SOGGA run on ordered Na₀.₅Li₀.₅Ta₀.₅Nb₀.₅Te₂ (C2/m, #12) (remark: doubtful: it includes the strain energy of another functional's geometry) finished: E_mix (ref. NaLiNb₂Te₄ and NaLiTa₂Te₄, both P-3m1) = -0.938 meV atom⁻¹